Calculated properties

BaTiNiAs2, slab model of the (100) surface, ca. 12 Å thick, outermost titanium exchanged for tantalum by r2SCAN meta-GGA (remark: doubtful) -> work function 3.55 eV